Computed values

## amorphous WO3 with 4.1 OH per nm² (a model of tungsten's native oxide) versus amorphous Si3N4 with 4.3 NH2 and 4.3 NH per nm², initial uptake of tris(acetylacetonato)ruthenium with no inhibitor, precursor at 10 Pa
transition-state theory on r2SCAN+rVV10 (no better than guessing on published processes) results
remark: this method missed its lab check on sticking probabilities; first steps on ideal surfaces, not a film's selectivity; one patch of a glass that a learned potential made; the slab has a lower form; this approach missed its lab check on selectivity; uptake on oxidised W may be too high
log10 of the uptake rate ratio, surface-oxidized W versus Si3N4, 150 °C: 13.9
log10 of the uptake rate ratio, surface-oxidized W versus Si3N4, 250 °C: 11.4
log10 of the uptake rate ratio, surface-oxidized W versus Si3N4, 350 °C: 9.6